crystal  space group  case  theory  remark  result
trigonal Cs3SbAsI9  P3m1  -  PET-OMat-S (machine-learned potential)  -  transverse speed of sound in a polycrystal 0.967 km/s; elastic Debye temperature 88.30 K
monoclinic InGaS3  C2/m  (001) slab, 14.0 Å thick film  DFT-PBEsol  -  surface energy 0.70 J/m2
orthorhombic In2Ga2Sb3P  Fmm2  -  DFT-PBEsol  -  mean distance from P to its 4 nearest neighbours 2.484 Å
tetragonal SrCaRu2O6  I-42m  -  DFT-HSE06  -  largest spin moment on one atom 1.135 μB
FeCo3  -  slab model of the (001) surface, parent-cubic {111} orientation, thickness of about 8 Å, with replacement of the outermost iron by copper  DFT-PBEsol  -  magnetic moment 1.22 μB/atom
PbSnSeS2  -  2D slab  SCAN  doubtful: it includes the strain energy of another functional's geometry  energy of mixing from PbSnSe3 and PbSnS3 as such sheets 7.388 meV/atom
trigonal CrPtTe2  P-3m1  (11-20) slab, 4.2 Å thick film  DFT-PBEsol  -  magnetic moment 0.61 μB/atom
WNbSi4  -  slab model of the (001) surface, ca. 12 Å thick  SCAN  -  work function 4.35 eV